## LTO lanthanum cuprate
r2SCAN meta-GGA results
formation energy: -2.9 eV/atom

## Zr0.75Cr0.25O2 in P2_1/c, random mixed crystal
r2SCAN meta-GGA results
formation energy: -3.2 eV/atom

## Ca0.25Ce0.75Rh2 in Fd-3m, random mixed crystal
r2SCAN meta-GGA results
formation energy: -0.7 eV/atom

## SnS0.9Se0.1 in Pnma, random alloy
r2SCAN+rVV10 results
formation energy: -0.5 eV/atom

## Sr2V0.125Sn0.875O4 in I4/mmm, random mixed crystal
r2SCAN+U results
formation energy: -2.8 eV/atom

## C18H18Br2N2 in P2_1/c
r2SCAN+rVV10 results
formation energy: 0.0 eV/atom

## LaLu0.5Sc0.5O3 in Pnma, random mixed crystal
r2SCAN meta-GGA results
formation energy: -3.8 eV/atom

## (Y0.25Bi0.75)2Ir2O7 in Fd-3m, random mixed crystal
r2SCAN meta-GGA results
formation energy: -1.4 eV/atom

## MoWB (Mo content 73.3%) in Cmcm, random mixed crystal
r2SCAN meta-GGA results
formation energy: -0.5 eV/atom

## (Cu0.875P0.125)2O in Pn-3m, random mixed crystal
r2SCAN meta-GGA results
remark: The cell didn't keep the structure that is given, since its atoms moved up to 1.4 Å from their sites, so its values are those of a distorted form
formation energy: -0.4 eV/atom

## TiAsS4 in P2/m
r2SCAN+rVV10 results
formation energy: -0.7 eV/atom

## Fe3N2 in Pbcm
r2SCAN meta-GGA results
formation energy: 0.0 eV/atom

## Ti2Ga0.25Sn0.75C in P6_3/mmc, random mixed crystal
r2SCAN meta-GGA results
formation energy: -0.8 eV/atom

## Pt3Sb in I4/mmm
r2SCAN meta-GGA results
formation energy: -0.2 eV/atom

## Au3In0.5Sc0.5 in Pmmn, random mixed crystal
r2SCAN meta-GGA results
formation energy: -0.4 eV/atom

## Ca2BrCl3 in R-3m
r2SCAN+rVV10 results
formation energy: -2.7 eV/atom

## Zn2TeSe in P3m1
r2SCAN+rVV10 results
formation energy: -0.6 eV/atom

## Zn0.375Mg0.625GeAs2 in I-42d, random mixed crystal
r2SCAN meta-GGA results
formation energy: -0.3 eV/atom

## InGaN (In content 36.7%) in P6_3mc, random mixed crystal
r2SCAN meta-GGA results
formation energy: -0.4 eV/atom

## NbTeSe in P3m1
r2SCAN+rVV10 results
formation energy: -0.7 eV/atom

## CaTe3O8 in C2/c
r2SCAN meta-GGA results
formation energy: -1.5 eV/atom

## BaMo0.65W0.35O4 in I4_1/a, random mixed crystal
r2SCAN meta-GGA results
formation energy: -2.8 eV/atom

## GdTa0.125Nb0.875O4 in C2/c, random mixed crystal
r2SCAN meta-GGA results
formation energy: -3.4 eV/atom

## PtSn2Bi2Se2 in C2/m
r2SCAN+rVV10 results
formation energy: -0.3 eV/atom

## AgIn0.633Al0.367O2 in R-3m, random mixed crystal
r2SCAN meta-GGA results
formation energy: -1.6 eV/atom

## melilite-type strontium magnesium disilicate
r2SCAN meta-GGA results
formation energy: -3.2 eV/atom
experiment: formation enthalpy -921.74 kcal/mol (298 K)

## Ba1.125Sr1.875GeO in Pnma, random mixed crystal
r2SCAN+rVV10 results
formation energy: -1.6 eV/atom

## Zn(V0.375Al0.625)2O4 in I4_1/amd, random mixed crystal
r2SCAN+U results
formation energy: -2.7 eV/atom

## cubic double perovskite strontium chromium rhenium oxide
r2SCAN meta-GGA results
formation energy: -2.6 eV/atom

## Pb0.867Zn0.133Te in Fm-3m, random alloy
r2SCAN+rVV10 results
formation energy: -0.4 eV/atom

## W0.938Cr0.062Te2 in P63/mmc, random alloy
r2SCAN+rVV10 results
formation energy: -0.1 eV/atom

## cubic SrMn7O12
r2SCAN meta-GGA results
formation energy: -2.2 eV/atom